Relaxed structures from a DFT study of the aqueous cleavage of the Si-O bond of Si(CH2CH2CF3)(CH3)2-OSiH3 (a cluster model of a silylated oxide or low-k film) by HF with H3O⁺; 3 further explicit waters, its parts already together

They can include metastable forms and fragments. Learned potentials proposed many of the starting structures.

The reactants' complex (5 C, 4 F, 23 H, 5 O and 2 Si atoms, charge +1, singlet), relaxed in B3LYP-D4 in a continuum of water:
39
pbc="F F F"
C -2.577 -0.793 -0.643
Si -1.514 -0.347 0.811
C -2.512 -0.046 2.352
C -0.4 1.108 0.425
C 0.633 1.385 1.522
C 1.415 2.66 1.326
F 0.629 3.764 1.315
F 2.324 2.85 2.314
F 2.115 2.686 0.163
O -0.48 -1.662 1.102
Si -0.166 -2.624 2.424
F -0.061 -1.952 -3.161
O 1.797 1.584 -2.636
O 1.153 -2.157 -0.924
O 2.868 -0.335 -0.988
O -0.45 0.365 -3.448
H -3.253 -1.626 -0.39
H -1.962 -1.097 -1.503
H -3.194 0.069 -0.947
H -1.876 0.216 3.213
H -3.112 -0.932 2.62
H -3.208 0.792 2.18
H -1.057 1.984 0.282
H 0.1 0.926 -0.539
H 1.373 0.572 1.587
H 0.161 1.475 2.513
H 0.921 -3.546 2.028
H 0.263 -1.787 3.568
H -1.38 -3.388 2.795
H -0.251 -0.898 -3.292
H 2.529 0.386 -1.574
H 1.631 2.379 -2.102
H 2.358 1.881 -3.371
H 0.508 -1.977 -0.175
H 1.872 -1.383 -0.93
H 0.648 -2.111 -1.795
H 2.966 0.07 -0.111
H 0.361 0.861 -3.146
H -1.173 0.647 -2.864

The products' complex (5 C, 4 F, 23 H, 5 O and 2 Si atoms, charge +1, singlet), relaxed in B3LYP-D4 in a continuum of water:
39
pbc="F F F"
C 1.713 0.585 -1.658
Si 1.335 2.044 -0.582
C 2.421 3.514 -0.869
C 1.218 1.613 1.232
C 0.522 0.282 1.542
C 0.333 0.045 3.018
F -0.192 -1.186 3.277
F -0.508 0.938 3.591
F 1.489 0.107 3.72
O -0.443 -2.517 -0.846
Si 1.026 -3.28 -0.757
F -0.205 2.526 -1.014
O -2.393 1.011 -1.38
O -3.191 0.188 0.868
O -2.078 -2.279 1.278
O -1.603 -0.972 -2.708
H 0.952 -0.2 -1.529
H 2.694 0.161 -1.389
H 1.741 0.872 -2.721
H 2.121 4.361 -0.23
H 2.378 3.836 -1.922
H 3.467 3.258 -0.631
H 2.247 1.603 1.629
H 0.7 2.45 1.731
H -0.48 0.224 1.09
H 1.104 -0.569 1.16
H 0.858 -4.701 -0.36
H 1.612 -3.196 -2.113
H 1.917 -2.612 0.223
H -1.026 -2.459 -0.043
H -2.728 0.667 -0.452
H -0.945 -0.702 -3.368
H -2.054 0.192 -1.943
H -2.854 -0.727 1.036
H -4.158 0.127 0.909
H -2.68 -3.03 1.403
H -1.57 -2.213 2.104
H -1.619 1.601 -1.225
H -1.12 -1.565 -2.073
